## Si(100)-(2×1), with one F on each dimer atom, recoil ejection of F from the surface, kick 50° from the outward normal at a random open azimuth to the F atom, which has 1 F-Si bond to the surface and is outermost, 1.18 nm² cell at 0 K
r²SCAN molecular dynamics results
remark: this method missed its lab check on differences between elements' cohesive energies; from the kinematics of one elastic head-on hit from behind, so not a sputtering threshold
minimum He ion energy to give the threshold recoil: 15.2 eV
minimum Ne ion energy to give the threshold recoil: 8.76 eV
minimum Ar ion energy to give the threshold recoil: 10.0 eV
minimum Kr ion energy to give the threshold recoil: 14.5 eV
minimum Xe ion energy to give the threshold recoil: 19.8 eV
minimum electron energy to give the threshold recoil: 70.8 keV

## bare α-Al2O3(1-102), recoil ejection of O from the surface, kick along the outward normal to the O atom, which has 3 O-Al bonds to the surface and is outermost, 1.22 nm² cell at 0 K
r²SCAN molecular dynamics results
remark: not checked against measurements; from the kinematics of one elastic head-on hit from behind, so not a sputtering threshold
minimum He ion energy to give the threshold recoil: 17.9 eV
minimum Ne ion energy to give the threshold recoil: 11.6 eV
minimum Ar ion energy to give the threshold recoil: 14.1 eV
minimum Kr ion energy to give the threshold recoil: 21.3 eV
minimum Xe ion energy to give the threshold recoil: 29.7 eV
minimum electron energy to give the threshold recoil: 77.9 keV

## initially clean TiN(100) with 8.4 Cl atoms added per nm², recoil ejection of Cl from the surface, kick along the outward normal to the Cl atom, which has 1 Cl-Ti bond to the surface and is outermost, 0.71 nm² cell at 0 K
r²SCAN molecular dynamics results
remark: not checked against measurements; from the kinematics of one elastic head-on hit from behind, so not a sputtering threshold
minimum He ion energy to give the threshold recoil: 10.0 eV
minimum Ne ion energy to give the threshold recoil: 3.94 eV
minimum Ar ion energy to give the threshold recoil: 3.66 eV
minimum Kr ion energy to give the threshold recoil: 4.36 eV
minimum Xe ion energy to give the threshold recoil: 5.45 eV
minimum electron energy to give the threshold recoil: 55.9 keV

## pristine (100)-oriented Si$_{0.5}$Ge$_{0.5}$ surface with p(2×2)-ordered asymmetric dimers, recoil ejection of Ge from the surface, kick 50° from the outward normal at a random open azimuth to the Ge atom, which has 2 Ge-Ge and 1 Ge-Si bonds to the surface and is outermost, 1.22 nm² cell at 0 K
r²SCAN molecular dynamics results
remark: not checked against measurements; from the kinematics of one elastic head-on hit from behind, so not a sputtering threshold
minimum He ion energy to give the threshold recoil: 56.6 eV
minimum Ne ion energy to give the threshold recoil: 16.5 eV
minimum Ar ion energy to give the threshold recoil: 12.2 eV
minimum Kr ion energy to give the threshold recoil: 11.3 eV
minimum Xe ion energy to give the threshold recoil: 12.2 eV
minimum electron energy to give the threshold recoil: 289 keV

## clean Cu(111) + 6.1 Br/nm², recoil ejection of Br from the surface, kick along the outward normal to the Br atom, which has 3 Br-Cu bonds to the surface and is outermost, 0.66 nm² cell at 0 K
r²SCAN molecular dynamics results
remark: this method missed its lab check on differences between elements' cohesive energies; from the kinematics of one elastic head-on hit from behind, so not a sputtering threshold
minimum He ion energy to give the threshold recoil: 19.0 eV
minimum Ne ion energy to give the threshold recoil: 5.37 eV
minimum Ar ion energy to give the threshold recoil: 3.89 eV
minimum Kr ion energy to give the threshold recoil: 3.46 eV
minimum Xe ion energy to give the threshold recoil: 3.67 eV
minimum electron energy to give the threshold recoil: 113 keV

## initially bare monoclinic HfO2(-111), then modified (added HCl: 3.1 per nm²), recoil ejection of Cl from the surface, kick along the outward normal to the Cl atom, which has 1 Cl-Hf bond to the surface and is outermost, 1.31 nm² cell at 0 K
r²SCAN molecular dynamics results
remark: not checked against measurements; the fragment may still share charge with the slab where its flight was stopped; from the kinematics of one elastic head-on hit from behind, so not a sputtering threshold
minimum He ion energy to give the threshold recoil: 16.3 eV
minimum Ne ion energy to give the threshold recoil: 6.44 eV
minimum Ar ion energy to give the threshold recoil: 5.97 eV
minimum Kr ion energy to give the threshold recoil: 7.12 eV
minimum Xe ion energy to give the threshold recoil: 8.89 eV
minimum electron energy to give the threshold recoil: 88.5 keV